Computed values

1. NiAs-type AlAs (P63/mmc): RPA@r2SCAN heat of formation -0.36 eV/atom; vs lab value: AlAs (F-43m): formation enthalpy = -116.3 kJ/mol (298.15 K)
2. CuAgAs2S2 (No. 14), 2 + 2 superlattice: PET-OMAD-S (machine-learned potential) polycrystalline shear modulus in the Voigt-Reuss-Hill approximation 17.55 GPa, Hill-averaged Young's modulus 47.92 GPa, polycrystalline Poisson's ratio ν (Hill average) 0.365, longitudinal sound velocity vl (polycrystalline) 4.006 km/s, transverse wave speed cT in a polycrystalline solid 1.845 km/s, Debye temperature derived from elastic moduli 225.4 K